beta-trisilicon tetranitride, substitutional C impurity at the N site (C_N) (site 1 of 2), 1 in 16 by PBEsol -> a-axis length 7.663 Å, lattice parameter c 2.937 Å, average distance from the impurity site to the 3 nearest atoms 1.807 Å, ΔV/V (per-atom volumes) 1.281 %
MgZn2O3 (space group P3m1), Sb substituting for Mg (site 2 of 2), 1 in 6 by PBE -> a-axis length 3.348 Å, lattice parameter c 15.79 Å, average distance from the impurity site to the 4 nearest atoms 2.178 Å, ΔV/V (per-atom volumes) 3.979 %